First-principles data

the reaction AlCpI2* → AlCpI* + I* on Al-terminated Al3Ta(110) was studied in rev-vdW-DF2, where its Al-I distance in the transition state (breaking bond) equals 5.23 Å, its magnitude of the transition state's imaginary frequency (rigid slab) equals 18 cm-1, its net Bader charge on the adsorbate in the transition state equals -1.12 e and its zero-point correction to the forward barrier equals -0.01 eV.